formula & symmetry & method & volume [Å³/atom] \\
\hline
In4AgSr5 & P4/mmm & r²SCAN & 32.7 \\
Li3GeF7 & Cm & r²SCAN & 11.5 \\
Hf2SbSe2 & R-3m & r2SCAN+rVV10 & 24.9 \\
Hf3Ta2Ge3 & P63/mcm & r²SCAN & 18.0 \\
OsPbLi2Cl8 & P-1 & r2SCAN+rVV10 & 23.9 \\
GdRbTeS & R3m & r2SCAN+rVV10 & 32.1 \\
ZnRh4Hf5 & P4/mmm & r²SCAN & 17.3 \\
Sr3Sb & Pnma & r2SCAN+rVV10 & 42.8 \\